| Crystal | Space group | Case | Method | Remark | Barrier to splitting gaseous H2O in r2SCAN [eV] |
|---|---|---|---|---|---|
| La2Cu2Ga | Immm, #71 | (001) slab | r2SCAN | on (001), with the saddle 0.69 eV below the gas | 0.00 |